Within RPBE//r2SCAN+rVV10, the ligand transfer F* + Si(CH3)4 → CH3* + SiF(CH3)3, which hands CH3 to a top Li atom (originally bonded to 5 F) on (100) LiF surface (1.18 nm² surface cell) (remark: not checked against measurements) is found to have an E<sub>ads</sub> before reaction (negative = bound) of 0.20 eV, a ΔE (separated reactants → separated products) of 2.03 eV and a reaction energy to the adsorbed products, referenced to the separated reactants, excluding desorption of 3.31 eV.
Within HSE06-D3(BJ)//r2SCAN+rVV10, the reaction Si-H* + SiH2Me2 → Si-SiHMe2* + H2 (ligand exchange on a hydrogen-ended surface) on H-saturated Si(100)-2×1 (two H per dimer, one on each Si) (1.18 nm² supercell) (remark: not checked against measurements) is found to have an adsorption energy E<sub>ads</sub> of the reactant (negative = exothermic) of -0.40 eV, a reaction energy with reactants and products at infinite separation of -0.39 eV, a ΔE<sub>rxn</sub> from separated reactants to products still adsorbed on the surface of -0.43 eV and an E<sub>des</sub> of the gas-phase product of 0.04 eV.
The reaction O-H* + Zr(NMe2)4 → O-Zr(NMe2)3* + HNMe2 (first ligand exchange) on a-HfO<sub>2</sub> surface, OH coverage 6.7 nm⁻² (1.19 nm² surface cell) was studied in rev-vdW-DF2//r2SCAN+rVV10 (remark: not checked against measurements; one patch of a glass that a learned potential made), where its E<sub>ads</sub> before reaction (negative = bound) equals -1.86 eV, its energy of the separated products relative to the separated reactants equals -1.64 eV, its E<sub>rxn</sub> at the most stable site found (separated products vs. separated reactants) equals -2.00 eV, its reaction energy to the adsorbed product state, referenced to the separated reactants, before desorption equals -2.36 eV and its desorption energy of the gas-phase product equals 0.72 eV.
The reaction O-H* + SbI3 → O-SbI2* + HI (first ligand exchange) on α-cristobalite SiO2(101) with 4.9 single silanols per nm² (1.63 nm² cell) was studied in r2SCAN+rVV10 (remark: not checked against measurements), where its E<sub>ads</sub> before reaction (negative = bound) equals -0.77 eV, its energy of the separated products relative to the separated reactants equals 0.45 eV, its E<sub>rxn</sub> at the most stable site found (separated products vs. separated reactants) equals 0.23 eV, its reaction energy to the adsorbed product state, referenced to the separated reactants, before desorption equals 0.03 eV and its desorption energy of the gas-phase product equals 0.43 eV.
Within RPBE//r2SCAN+rVV10, the etch step (*Ge)(*Si)(*SiH)GeH + HCl(g) → (*Ge)(*SiH)GeHCl + *SiH (HCl breaking the Ge-Si back bond) on Si<sub>0.5</sub>Ge<sub>0.5</sub>(100)(2×1) with two H per dimer (one on each atom) (at the reacting Ge, whose initial neighbours H, Si, Si and Ge sit at 1.54, 2.40, 2.46 and 2.44 Å, with cleavage of the 2.40 Å bond, lateral cell area 1.22 nm²) (remark: not checked against measurements; one random arrangement of the alloy) is found to have an adsorption energy E<sub>ads</sub> before reaction (negative = exothermic) of 0.13 eV and a reaction energy from separated reactants to product of 0.41 eV.
The reaction N-H* + Sn(iPr)(NMe2)3 → N-Sn(iPr)(NMe2)2* + HNMe2 (first ligand exchange) on β-Si<sub>3</sub>N<sub>4</sub>(0001) (NH<sub>2</sub>: 6.0/nm², NH: 6.0/nm²) (1.50 nm² supercell) was studied in RPBE//r2SCAN+rVV10 (remark: not checked against measurements), where its adsorption energy E<sub>ads</sub> of the reactant (negative = exothermic) equals 0.50 eV, its reaction energy with reactants and products at infinite separation equals 0.43 eV, its ΔE from infinitely separated reactants to infinitely separated products for the best of the sites tested equals 0.34 eV and its ΔE<sub>rxn</sub> from separated reactants to products still adsorbed on the surface equals 2.01 eV.
The ligand transfer F* + NbCl5 → Cl* + NbFCl4, which hands Cl to a top Al atom (originally bonded to 6 F) on alpha-AlF<sub>3</sub> (01-12), 6-fold coordinated site (1.92 nm² surface cell) was studied in RPBE//r2SCAN+rVV10 (remark: not checked against measurements), where its E<sub>ads</sub> before reaction (negative = bound) equals -0.21 eV, its ΔE (separated reactants → separated products) equals 0.16 eV, its reaction energy to the adsorbed products, referenced to the separated reactants, excluding desorption equals -0.11 eV and its desorption energy of the volatile product equals 0.26 eV.
Within r2SCAN+rVV10, the reaction O-H* + Ga(acac)3 → O-Ga(acac)2* + Hacac (first ligand exchange) on hydroxylated β-Ga2O3(010), with 5.8 terminal OH and 5.8 bridging OH per nm² (1.37 nm² cell) (remark: not checked against measurements; a bond of the adsorbed molecule has already changed; that state lies past the path's highest saddle) is found to have an E<sub>ads</sub> before reaction (negative = bound) of -1.49 eV.
Within HSE06-D3(BJ)//r2SCAN+rVV10, the etch step (*Ge)2(*GeH)Ge• + PF5(g) → (*Ge)2(*GeH)GeF + PF4(g) (the dangling bond taking F from PF5) on germanium (100) surface in the 2×1 reconstruction with one hydrogen atom at each end of every dimer (1.28 nm² surface cell) (remark: not checked against measurements; a state is metallic, and so sensitive to the k-mesh; its electronic state is in doubt) is found to have an adsorption energy E<sub>ads</sub> before reaction (negative = exothermic) of -0.21 eV.
The reaction OH* + H2O2 → OOH* + H2O (surface group's replacement) on amorphous InGaZnO4 with 6.9 OH per nm² (1.16 nm² cell) was studied in RPBE//r2SCAN+rVV10 (remark: not checked against measurements; one patch of a glass that a learned potential made), where its adsorption energy E<sub>ads</sub> of the reactant (negative = exothermic) equals -0.07 eV, its reaction energy with reactants and products at infinite separation equals -0.04 eV, its ΔE from infinitely separated reactants to infinitely separated products for the best of the sites tested equals -0.03 eV, its ΔE<sub>rxn</sub> from separated reactants to products still adsorbed on the surface equals 0.04 eV and its E<sub>des</sub> of the gas-phase product equals -0.08 eV.
The ligand transfer F* + SiCl2(CH3)2 → Cl* + SiFCl(CH3)2, which hands Cl to a top Ga atom (originally bonded to 5 F) on amorphous GaF<sub>3</sub> (a-GaF<sub>3</sub>) (1.39 nm² surface cell) was studied in r2SCAN+rVV10 (remark: not checked against measurements; one site of one small amorphous model), where its E<sub>ads</sub> before reaction (negative = bound) equals -0.67 eV, its ΔE (separated reactants → separated products) equals -0.83 eV, its reaction energy to the adsorbed products, referenced to the separated reactants, excluding desorption equals -1.24 eV and its desorption energy of the volatile product equals 0.41 eV.
The ligand transfer F* + Al(C2H5)3 → C2H5* + AlF(C2H5)2, which hands C2H5 to a top Zr atom (originally bonded to 6 F) on β-ZrF<sub>4</sub> (-111) facet (1.80 nm² surface cell) was studied in rev-vdW-DF2//r2SCAN+rVV10 (remark: not checked against measurements), where its E<sub>ads</sub> before reaction (negative = bound) equals -0.77 eV, its ΔE (separated reactants → separated products) equals 0.17 eV, its reaction energy to the adsorbed products, referenced to the separated reactants, excluding desorption equals -0.60 eV and its desorption energy of the volatile product equals 0.78 eV.